Calculated properties

Q: What does HSE give for HgRbSmTe3 (Cmcm) (remark: 4f levels left out)?
A: The calculated band gap is 1.63 eV.

Task: estimate the HSE result for Mn4(P4O13)(PO4)(P2O7) (P-1).
Answer: calculated band gap 2.14 eV